DFT results

hydroxylated α-Al2O3(0001), with 15.3 bridging OH per nm², reaction O-H* + Hf(NEtMe)4 → O-Hf(NEtMe)3* + HNEtMe (first ligand exchange), 1.37 nm² cell; RPBE//r²SCAN+rVV10 (remark: not checked against measurements); E(separated products, best site found) − E(separated reactants) -0.20 eV
reaction Al(CH3CH(CH2)CH3)2(MeCp)* → Al(CH3CH(CH2)CH3)2* + (MeCp)* on Al-terminated D023-ZrAl3(110); r²SCAN+rVV10//rev-vdW-DF2 (remark: this method puts whole depositions too far uphill); reaction energy at infinite separation of the adsorbed species -0.75 eV
β-Si3N4(0001) with 6.0 × 10¹⁴ NH2/cm² and 6.0 × 10¹⁴ NH/cm², etch step (*N)SiF3 + SF4(g) → *N(SF3) + SiF4(g) (SF4 breaking the last Si-N back bond; once the site has reacted with 2 HF; the site also has a dative bond), 1.50 nm² supercell; RPBE//r²SCAN+rVV10 (remark: not checked against measurements; other bonds change too; the reference surface relaxed to a lower form); reaction energy ΔE_r (free reactants → free products) 0.49 eV; energy of the adsorbed products relative to the separated reactants 0.77 eV
OH-covered wurtzite ZnO(0001) with 5.6 bridging OH groups per nm², reaction OH* + H2O2 → OOH* + H2O (surface group's replacement), surface cell area 1.08 nm²; ωB97M-V//r²SCAN+rVV10 (remark: not checked against measurements; the polar slab has an unscreened field; the product isn't quite the equation's); net reaction energy including product desorption, from separated reactants to separated products -0.58 eV; reaction energy ΔE, separated reactants → adsorbed products (before desorption) -1.51 eV; desorption energy of the gaseous product 0.93 eV
reaction Ru(Me-amd)(CO)* → Ru(Me-amd)* + CO* on Al/Ru-terminated RuAl(110), Me-amd: N,N'-dimethylacetamidinate; rev-vdW-DF2 (remark: this method puts whole depositions too far uphill); reaction energy at infinite separation of the adsorbed species -0.11 eV
H-terminated Ge(111) except at the reaction site, reaction I* + H* → HI(g) (recombinative desorption) at two neighbouring top atoms (Ge-I and Ge-H), surface cell area 1.25 nm²; rev-vdW-DF2//r²SCAN+rVV10 (remark: not checked against measurements); reaction energy including product desorption 2.26 eV
the reaction SiH2Cl2* → SiHCl2* + H* on Ni-terminated δ-Ni2Si(100) (axes b < a < c) precovered with 2.9 PF3 per nm², 1.05 nm² cell; r²SCAN+rVV10//rev-vdW-DF2 (remark: not checked against measurements; the layer rearranges into a higher form than its reference, and a lower one may exist; it may split as it lands); reaction energy at infinite separation of the adsorbed species -0.52 eV
hydroxylated bixbyite In2O3(111), with 3.4 bridging OH per nm², reaction OH* + HCOOH → O2CH* + H2O (surface group's replacement), 1.78 nm² cell; rev-vdW-DF2//r²SCAN+rVV10 (remark: not checked against measurements); E(separated products, best site found) − E(separated reactants) -0.78 eV